Ti3N (space group R-3c, rhombohedral)
functional: DFT-PBEsol
heat of formation: -1.07 eV per atom

Lu2ZnTiO6 (space group R-3, rhombohedral)
functional: MS-B86bl
heat of formation: -2.78 eV per atom

elpasolite-type NaK2GaF6 (space group Fm-3m, cubic)
functional: DFT-r2SCAN
heat of formation: -3.09 eV per atom

Sc4CS3 (space group Cmmm, orthorhombic)
functional: TM
heat of formation: -1.76 eV per atom

K2BaSrSb2 (space group P-4m2, tetragonal)
functional: DFT (LDA)
heat of formation: -0.78 eV per atom

LaYZn2In2 (space group P-3m1)
functional: mBEEF
remark: doubtful: it includes the strain energy of another functional's geometry
heat of formation: -0.57 eV per atom

Si3Ge2Sn (space group I-4m2)
functional: TM
heat of formation: 0.07 eV per atom

SrCaPb2TeSeS2 (space group Pm, monoclinic)
functional: PET-OMat-S (machine-learned potential)
heat of formation: -1.22 eV per atom